Computed values

Ga3 Pt4 Si1 Sr2 (P-4m2, no. 115); DFT-r2SCAN; nearest-neighbour Pt–Ga distance: 2.50 Å; nearest-neighbour Pt–Si distance: 2.50 Å; nearest-neighbour Sr–Pt distance: 3.34 Å
YSc2Rh (Cmcm); DFT-r2SCAN; logarithmic volume derivative of the magnetic moment: 0.55; modulus of hydrostatic compression: 66.6 GPa
Ga1 Nb2 Pd1 (P4/mmm, no. 123); DFT-r2SCAN; formation enthalpy: -0.35 eV per atom
As4 K5 (C2/m, no. 12); r2SCAN+rVV10; formation enthalpy: -0.59 eV per atom [lab value: formation enthalpy = -452.7 kJ/mol (298 K)]
Cs3 Ge1 Se3 (C2/m, no. 12); r2SCAN+rVV10; average Bader volume per Cs atom: 39.7 Å3; average Bader volume per Ge atom: 17.5 Å3; average Bader volume per Se atom: 42.3 Å3
Sc(NO3)2(OH)·3H2O (P-1, no. 2); r2SCAN+rVV10; C11: 55.6 GPa; C12: 15.5 GPa; C13: 24.7 GPa; C22: 23.9 GPa; C23: 15.8 GPa; C33: 49.2 GPa
Al3 Co1 Zr2 (P63/mmc, no. 194); DFT-r2SCAN; nearest-neighbour Co–Al distance: 2.57 Å; nearest-neighbour Zr–Al distance: 3.01 Å
Cu1 O1 Zr6 (P-1, no. 2); DFT-r2SCAN; interband ε2 at 0.5 eV: 64; interband ε2 at 0.75 eV: 46; interband ε2 at 1 eV: 38; interband ε2 at 1.25 eV: 32; interband ε2 at 1.5 eV: 28; interband ε2 at 2 eV: 23
B6 Co21 Sb2 (Fm-3m, no. 225), 121Sb Mössbauer spectroscopy; DFT-r2SCAN; δ(Sb) relative to InSb: 3.11 mm/s; electric quadrupole interaction parameter eQV_zz for antimony: 0.00 mm/s
Cu1 Rh1 Sr1 (Imma, no. 74); DFT-r2SCAN; EFG Vzz (Cu): -5.99 ×10²¹ V/m²; Cu-site field-gradient asymmetry parameter: 0.52; magnitude of the Cu quadrupole coupling constant: 31.8 MHz; position of the highest-frequency peak in the copper NQR spectrum: 16.6 MHz
C13H10N2O3 (P-1); DFT-r2SCAN; r2SCAN band gap without spin-orbit coupling: 1.99 eV
Au3 Fe1 Sc4 (P4/mmm, no. 123); DFT-r2SCAN; total magnetic moment per atom: 0.13 Bohr magnetons per atom
Sc4Co3 (R-3m); DFT-r2SCAN; calculated VBM–CBM gap: 0.00 eV
Cu1 Ga4 Ir3 Y2 (P-4m2, no. 115); DFT-r2SCAN (remark: metallic, and in good metals electrons carry most of the heat); Pugh ratio (K/G): 5.25; longitudinal wave velocity: 4.13 km s⁻¹; sound velocity vT (shear mode): 1.61 km s⁻¹; Debye velocity: 1.82 km s⁻¹; Debye temperature (ΘD): 209 K; minimum lattice thermal conductivity: 0.60 W/(m·K)
Bi1 Co1 F6 Rb1 (P3, no. 143); r2SCAN+U; electron effective mass mn* (density of states): 4.0 mₑ; CB effective density of states at room temperature: 2e+20 cm⁻³; spacing of the two lowest conduction bands in the spin channel of the CBM: 0.44 eV; exchange splitting between the conduction band minima of the two spin channels: 0.38 eV; effective hole mass: 8.5 mₑ; density-of-states mass md* for holes: 9.5 mₑ
Al1 Ge1 Hf4 N2 (P-6m2, no. 187); DFT-r2SCAN; Bader partial charge averaged over Hf sites: 1.51 e; Bader partial charge averaged over Al sites: -0.86 e; Bader partial charge averaged over Ge sites: -1.20 e; Bader partial charge averaged over N sites: -1.98 e